Computed values

one C atom on free-standing graphene with a trivacancy; RPBE-D3(0) on r²SCAN+rVV10 geometries (remark: barely checked against measurements); E_b (most stable site, vs. free atom, positive when bound): 10.62 eV; deepest-site energy referenced to an adatom on the defect-free sheet: -9.48 eV
non-crystalline In–Ga–Zn oxide with [In]:[Ga]:[Zn] = 1:2:1, In atom (bonded to 5 O; 3.59 Å from the defect) at an O vacancy (charge 0; the missing O was bonded to 2 Ga and 1 Zn; nearest metals Ga at 1.6 Å, Ga at 1.9 Å, Zn at 2.6 Å, Ga at 3.0 Å and Ga at 3.1 Å); r²SCAN (remark: such values missed their lab check, which had only other elements; a learned potential made the glass); QCC C_Q for In-115: -67 MHz; electric field gradient asymmetry parameter: 0.89
SH/H-terminated Ge(100)-(2×1) (one of each per dimer, all SH on the same side of the dimer row), W atom (in F5W; bonded to 5 F, and to S of the surface) of the adsorbed product of the step S-H* + WF6 → S-WF5* + HF, adsorbed at an areal density of 0.78/nm²; r²SCAN ΔSCF on r²SCAN+rVV10 geometries (remark: not checked against measurements; the product may have lower forms; less sure, as electrons probably drifted into a level that the hole pulls down; less sure for a transition metal in a compound); W 4f7/2 CLS relative to W coordinated to 6 F in an isolated WF₆ molecule: -5.47 eV; core-hole screening part of the W 4f7/2 CLS relative to W coordinated to 6 F in an isolated WF₆ molecule: -3.94 eV
an Al dangling bond (backed by three N) with Si in place of the Al near the interface of Si3N4 on the polar faces of Al0.25Ga0.75N, 0.7 Å into the Al0.25Ga0.75N from interface 1, the metal face, (0001), of Al0.25Ga0.75N against Si3N4; HISS (remark: one site in one model; the defect moves or rebonds away from this site; a hybrid's energy for a metal is a doubtful reference; not checked against measurements); passivation reaction energy (negative if exothermic) exchanging atoms with Si and fcc Al (Fermi level at mid-gap of Al0.25Ga0.75N): 1.31 eV
wurtzite aluminum nitride, B(Al)-Nᵢ associate, charge +2, spin 1/2, about Cs symmetry, nucleus: Al with 4 N at 1.85 to 1.94 Å, 2.74 Å from the atom with the most spin, mean of 2 alike; r²SCAN on HSE06 geometries (remark: the isotropic part lacks core polarization); a_iso(²⁷Al): 43.2 MHz; ²⁷Al anisotropic hyperfine constant b (A∥ = a + 2b): 4.03 MHz
A-type lanthanum oxide, Cr(La) defect, spin magnetic moments of 4 and 5 μB in charge states -1 and -2, respectively, metastable in charge state -1; HISS (remark: one charge is never the lowest (negative U); the spin is unsure; the host also self-traps holes; such values missed their lab check); PL band width W(0 K) for hole capture by the -2 state: 0.50 eV
the transition state in the aqueous cleavage of the Ti-O bond of Ti(OH)F2-OTi(OH)3 (a cluster model of TiO2) by water, 3 further explicit waters, in pure water, hydrolysis; at this point: Ti-O breaks; ωB97M-V/SMD//B3LYP-D4; Ti-O WBO (bond to leaving group): 0.04; q_IAO(central Ti): 1.47 e; intrinsic atomic orbital (IAO) charge of the departing oxygen: -0.79 e
selenium-doped silicon (Fd-3m) with a substitutional dopant concentration of 7.7×10²⁰ cm⁻³ (1.56 at.%), neutral dopants arranged periodically, fixed undoped r2SCAN cell, without spin-orbit interaction; r²SCAN (remark: not checked against measurements; its carriers are neither clearly free nor bound); computed average energy of the dopant-induced band in the gap above E_v: 0.80 eV; computed in-gap impurity band minimum (energy above the VBM): 0.36 eV; computed upper limit of the impurity-induced band of gap states above the valence band maximum (VBM): 0.98 eV; occupancy of the in-gap impurity band: 89 %; Se-projected weight of the in-gap impurity band: 13 %; in-gap IB weight on the NN atoms of Se: 36 %
bixbyite In2O3 [Ia-3], N on O's site next to Ti on In's site, charge +1, spin 1/2, on the In site with 6 O at a mean 2.19 Å, about C1 symmetry, nucleus: In with 6 O at 2.11 to 2.27 Å, 4.18 Å from the atom with the most spin; PBEsol on HSE06 geometries (remark: this charge is never the stable one); ¹¹⁵In nuclear quadrupole coupling constant: 135 MHz; net unpaired spin inside the atomic Voronoi polyhedron: 0.001 electrons
rearranged form of amorphous HfO2 with F, then modified (O replaced by 2 F: 3.3 per nm²), recoil ejection of HfF from the surface, whole HfF group kicked along the outward surface normal, 6 Hf–F bonds to the surface, group's Hf atom 1.82 Å below the topmost atom, 1.19 nm² cell, 0 K; PBEsol on r²SCAN geometries (remark: not checked against measurements; a learned potential made the glass); ΔE for removal of neutral HfF to infinity (all atoms frozen): 21.50 eV
Ag segregated to the coincidence interface between Mo(110) and N-terminated wurtzite AlN(0001̄), on the most open Mo position, 1 solute per 0.84 nm², 6:5 surface-cell ratio, 19.5° in-plane rotation, AlN under 1.4% and -0.6% strain; r²SCAN (remark: not checked against measurements; an idealized interface, with no sites tried inside the AlN); E_seg relative to a substitutional site in bulk Mo (negative if bound): -0.04 eV
amorphous ternary oxide containing gallium and zinc in a mole ratio of 5 to 1, O atom (bonded to 3 Ga; 2.64 Å from the defect) at an O vacancy (charge +2; the missing O was bonded to 3 Ga; nearest metals Ga at 2.1 Å, Ga at 2.6 Å, Ga at 2.7 Å, Ga at 2.9 Å and Ga at 3.8 Å); r²SCAN (remark: such values missed their lab check; a learned potential made the glass; includes a lasting rearrangement of the glass); ¹⁷O QCC (C_Q): 5.04 MHz; electric field gradient asymmetry parameter: 0.44
vitreous WO₃, one N2 molecule, at the transition state in the bottleneck of one simulation cell, centered 3.27 Å from the nearest atom of the unperturbed glass, shortest contact N···O 3.15 Å; r²SCAN+rVV10 (remark: a learned potential made the glass; its cells are open ones, with large voids; the gas only turns or shifts at the saddle; a lower path may be missing; the top is approximate, as no saddle converged); net Bader charge on the molecule: 0.00 e; bond length of the molecule: 1.112 Å; maximum displacement d_max of any glass atom: 0.02 Å; distortion energy of the glass matrix: 0.00 eV
orthorhombic zirconium disilicide (ZrSi₂) [Cmcm], Ir impurity, element-rich limits at μ_i = μ_i(pure element) or where a vacancy formation energy reaches zero, other compounds neglected; optB86b-vdW on r²SCAN geometries (remark: not checked against measurements); equilibrium E_a for interstitial diffusion from the ground-state site, Zr-rich: 3.47 eV; equilibrium E_a for interstitial diffusion from the ground-state site, Si-rich: 3.17 eV
antipolar orthorhombic Pbca HfO₂ with cation fractions of 3.12% barium and 6.25% tantalum, fully relaxed, single Hf₂₉Ta₂BaO₆₄ SQS; LDA (remark: not checked against measurements); min(a_pc, b_pc, c_pc): 4.966 Å; b_pc (a_pc ≤ b_pc ≤ c_pc): 5.020 Å; longest pseudocubic lattice parameter: 5.191 Å
(0001)-oriented α-Al₂O₃ with a hydroxylated surface, 15.3 bridge-bonded OH per nm², reaction O-AlMe2* + O3 → O-AlMe(OOOMe)* (oxidant's insertion; following O-H* + AlMe3 → O-AlMe2* + CH4; the grafted Al is bonded to one O and one OH of the surface), surface supercell of 1.37 nm²; rev-vdW-DF2//r²SCAN+rVV10 (remark: not checked against measurements; a barrierless path may exist; a lower path may exist; a spin crossing wasn't calculated; its electronic state is in doubt; one determinant describes ozone poorly; the surface has already gained unpaired spins); E_a,fwd, largest local-minimum-to-saddle rise: 0.19 eV
amorphous hydrogenated silicon carbide (a-SiC:H) containing 42 at.% hydrogen (Si₄₀C₄₄H₆₀ model), reaction Si-C + H2S → Si-SH + H-C of one molecule with one Si-C bond, one representative site: d(Si–C) = 1.88 Å, attacked Si neighbors 4 C, leaving C neighbors 2 H + 2 Si, ∠Si–C–X = 107°, 108°, 111° from this bond; PBE0-D3(BJ) on r²SCAN+rVV10 geometries (remark: not checked against measurements; the glass is a bond-switching model); pre-reactive complex energy relative to the separated reactants (free molecule and empty glass): -0.32 eV
outward Si diffusion at the N-terminated (101̄1) surface of ε-TaN, 1.2 silicon atoms per square nanometre, from its most stable site 2.15 to 4.3 Å down to its most stable site on the surface; RPBE on rescaled rev-vdW-DF2 geometries (remark: not checked against measurements; a host atom moved far off its site; metastable, as a structure with a displaced host atom lies over 1 eV lower; the saddle leads to a state with a displaced host atom; not the effective barrier, as the route passes a lower minimum that would trap the atom); energy of the saddle point relative to the starting site, without zero-point energy: 0.41 eV
Si dangling bond back-bonded to three C atoms near the interface of SiO₂ on the polar (0001) and (000-1) faces of 4H-SiC, 0.8 Å into the 4H-SiC from interface 1, the Si face, (0001), of 4H-SiC against SiO2, total charge 0, reaction: Si-H + H′2 → Si-H′ + HH′; r²SCAN+rVV10 (remark: one path at one site in one model; an end point may not be fully relaxed; the reactants have a lower arrangement; the products have a lower arrangement; the same calculation in HSE06 missed its lab check); ΔE = E_final − E_initial: 0.00 eV
cubic Y2O3 [Ia-3], Al on Y's site next to Si on Y's site, charge -1, on the Y site with 6 O at 2.28 Å and the Y site with 6 O at 2.25 to 2.33 Å, atom: O with 1 Al at 1.79 Å and 2 Y at 2.26 to 2.40 Å, 1.8 Å from the defect; HSE06 ΔSCF on r²SCAN geometries (remark: such values missed their lab check); ΔE_B(O 1s) relative to the perfect crystal: -0.91 eV
β-Ga2O3 [C2/m], interstitial Si, charge +4; HSE06 (remark: rough, as a distortion around the defect is nearly unstable); smallest eigenvalue of the on-site force-constant matrix of Si: 40.2 eV/Å²; intermediate principal on-site spring constant k_mid of silicon: 42.9 eV/Å²; largest eigenvalue of the on-site force-constant matrix of Si: 49.1 eV/Å²
atomic Cl adsorbed on Ni/Si-terminated NiSi(111) precovered with 1.9 (EtCp) per nm², A = 1.54 nm²; rev-vdW-DF2 (remark: this method missed its lab check on clean surfaces); binding energy to the surface (negative if bound): -3.93 eV
clean Mo(110), surface Mo atom (bonded to 10 Mo, and to 2 C of the adsorbate; 0.1 Å above the adsorbate-free surface's top heavy atom; one of 2 alike) beside intact adsorbed (benzene)(1,3-cyclohexadiene)ruthenium, adsorbed at an areal density of 0.89/nm²; r²SCAN on r²SCAN+rVV10 geometries (remark: partly dissociated, with a bond stretched by over 18%); Q_Bader of Mo (ground state): 0.24 e; Bader charge of Mo with the core hole (hole charge included): -0.23 e; max–min spread in initial-state Mo 3d5/2 chemical shifts among like atoms: 0.20 eV
cubic trinickel silicide (Ni₃Si) [Pm3̄m], Zn impurity, element-rich limits at μ_i = μ_i(pure element) or where a vacancy formation energy reaches zero, other compounds neglected; optB86b-vdW on r²SCAN geometries (remark: not checked against measurements); equilibrium E_a for interstitial diffusion from the ground-state site, Ni-rich: 4.74 eV; equilibrium E_a for interstitial diffusion from the ground-state site, Si-rich: 4.46 eV
reaction AlH3(N(CH3)3)* → AlH2(N(CH3)3)* + H* on Al-terminated RuAl(100) precovered with 2.5 Me-amd per nm², 1.61 nm² cell, Me-amd: N,N'-dimethylacetamidinate; RPBE//rev-vdW-DF2 (remark: the clean surface's cell may differ in width); change in apparent activation energy relative to the clean surface, both measured from the gas phase: 1.39 eV
Cl atom elimination from (SiCl₃)₂O upon gas-phase electron capture to leave the SiCl₃OSiCl₂⁻ anion, parent molecule: hexachlorodisiloxane; CCSD(T)//ωB97X-D3(BJ) (remark: not checked against measurements); minimum energy thermochemically required for the reaction at 0 K: 1.78 eV
Mg replacing Cu at the Σ5 [001](310) symmetrical tilt boundary of fcc Cu, 40-site bicrystal (narrowest width 3.6 Å, GBs 12 Å apart) with one Mg per 0.20 nm² of GB, stretched normal to the GB plane at 0 K with the lateral cell vectors frozen; r²SCAN (remark: not checked against measurements; usually a few % past an instability); ideal tensile strength (maximum normal stress): 15.8 GPa
reaction of S(O)₂(OH)(OOH) with SiF₂(OH)(CH₂SiH₃) in water to give H₂SO₄ and SiF₂(OH)(OCH₂SiH₃), un-ionized molecules at 1 M in pure water, without explicit solvation; ωB97M-V/C-PCM//B3LYP-D4 (remark: checked against only a few measurements); Gibbs free energy of reaction at 25 °C: -319.6 kJ/mol
silicon-I, Au(Si)-In(Si) associate, charge 0, spin 1, about C3v symmetry, nucleus: Si with 4 Si at 2.35 to 2.36 Å, 7.73 Å from the atom with the most spin, mean of 6 alike; HSE06 (remark: the ground state is unsure; the isotropic part lacks core polarization); ²⁹Si A-tensor principal component of least magnitude: -1.79 MHz; middle principal silicon-29 HFC value by magnitude: -1.91 MHz; ²⁹Si principal hyperfine coupling constant of largest magnitude: -4.56 MHz
non-crystalline In–Ga–Zn oxide with [In]:[Ga]:[Zn] = 3:1:1, In atom (bonded to 6 O; 3.57 Å from the defect) at an O vacancy (charge +2; the missing O was bonded to 1 In and 2 Ga; nearest metals Ga at 2.1 Å, Ga at 2.2 Å, In at 2.8 Å, In at 3.4 Å and In at 3.5 Å); LAK on r²SCAN geometries (remark: such values missed their lab check, which had only other elements; a learned potential made the glass; the sign means little, as η is near 1); QCC C_Q for In-115: 168 MHz
zircon-type hafnium silicate, P(Si)-V(O) associate, charge 0, spin 1/2, about Cs symmetry, nucleus: Si with 4 O at 1.62 to 1.63 Å, 3.59 Å from the atom with the most spin; PBEsol on HSE06 geometries (remark: this charge is never the stable one; the isotropic part lacks core polarization); ²⁹Si isotropic hyperfine coupling constant: -43.4 MHz; anisotropic part b of the silicon-29 hyperfine interaction (where A∥ = a + 2b): -0.96 MHz
the reaction CH2CH(CH2)O* → CH2CH(CH)O* + H* on Rh(100); optB88-vdW//rev-vdW-DF2 (remark: not checked against measurements); reaction energy for separately adsorbed reactants and products: 0.18 eV